First-principles data

r2SCANh gives Sr₃TiO₅ (P4/ncc, no. 130) a formation energy from the elements of -3.23 eV per atom.
r2SCAN meta-GGA predicts that Er₃Co₁₁B₄ (P6/mmm, no. 191) has a formation energy from the elements of -0.32 eV per atom.
r2SCAN+rVV10 gives SrHg2 (P6/mmm) a formation energy from the elements of -0.57 eV per atom.
r2SCAN meta-GGA predicts that Ba3Fe2O6 (P21/c) has a formation energy from the elements of -2.42 eV per atom.